First-principles data

r2SCAN+rVV10 predicts that Fm-3m TiN(100) on Pnma YAlO3(001) (remark: this method failed a lab check: work of separation) has a W_sep of 1.45 J m-2.
HSE06+SOC gives the In0.375Ga0.625As0.875Sb0.125/In0.625Al0.1875Ga0.1875As heterojunction (substrate: InP(001)) a conduction-band offset (second layer minus the first layer) of 0.0891 eV, a valence-band offset (first layer minus the second layer) of 0.266 eV, a calculated band gap of the first layer of 0.502 eV and a calculated band gap of the second layer of 0.856 eV.
r2SCAN+rVV10 predicts that face-centered cubic Pt (111)/tetragonal Ta2Ni (101), lattice match 3 has a W_sep of 6.03 J m-2, a minimum atom–atom distance between film and substrate of 2.48 Å and a work function of the film minus that of the substrate of 1.34 eV.
r2SCAN+rVV10 with HSE06 band edges predicts that the Pb (111)–1L MoS2 interface (remark: this method failed a lab check: a barrier's change between two contacts, against spectra) has an n-type Schottky barrier height of 0.297 eV and a p-type Schottky barrier height of 1.78 eV.
r²SCAN predicts that W9Re in R-3m has a formation enthalpy of 0.01 eV/atom.
r2SCAN+rVV10 predicts that hexagonal AlB2 (10-11)/hexagonal MoN (10-11) has a W_sep of 2.77 J m-2, a minimum atom–atom distance between film and substrate of 1.53 Å and a work function of the film minus that of the substrate of 0.555 eV.
r2SCAN+rVV10 gives Fm-3m TiN(100) on F-43m BAs(100) (remark: this method failed a lab check: work of separation) a W_sep of 1.66 J m-2.
r2SCAN+rVV10 gives tetragonal Sr2Nb5O9 (001)/tetragonal Ba2Nb5O9 (001) a W_sep of 2.63 J m-2, a minimum atom–atom distance between film and substrate of 2.07 Å and a work function of the film minus that of the substrate of -1.76 eV.
r2SCAN+rVV10 predicts that marcasite-type NiSb2 (101)/trirutile ZnSb2O6 (100) (remark: this method failed a lab check: work of separation) has a W_sep of 0.958 J m-2.
r2SCAN+rVV10 predicts that cubic AlAs (111)A/α-GaGeTe (0001) has a W_sep of 0.403 J m-2, a minimum atom–atom distance between film and substrate of 3.06 Å and a potential step due to the interface dipole of 0.754 eV.
r2SCAN+rVV10 with HSE06 band edges predicts that a bct In (101) contact on hexagonal BN (0001) (remark: this method failed a lab check: a barrier's change between two metals on one substrate) has an n-type Schottky barrier height of 2.46 eV and a p-type Schottky barrier height of 3.05 eV.
r2SCAN+rVV10 predicts that orthorhombic AuSn4 (010)/cubic SrS (100) has a minimum atom–atom distance between film and substrate of 2.66 Å and a potential step due to the interface dipole of 1.21 eV.
HSE06 with r2SCAN's spin-orbit shift gives MoSi2N4 on WSeS a calculated band gap of the bottom layer of 1.90 eV and a calculated band gap of the top layer of 2.40 eV.
r2SCAN+rVV10 with HSE06 band edges gives the cubic KMgF3 (110)/orthorhombic perovskite BaTiO3 (010) heterojunction, lattice match 2 a valence-band offset (film minus the substrate) of -3.15 eV and a conduction-band offset (film minus the substrate) of 3.14 eV.
r2SCAN+rVV10 with HSE06 band edges gives the tetragonal AlGaAs2 (112) [zincblende (110)]/trigonal SnSe2 (0001) heterojunction a valence-band offset (film minus the substrate) of 0.363 eV and a conduction-band offset (film minus the substrate) of 0.844 eV.
r²SCAN gives ordered inverse spinel Zn2SnO4 in P4122 a calculated E_g of 2.01 eV.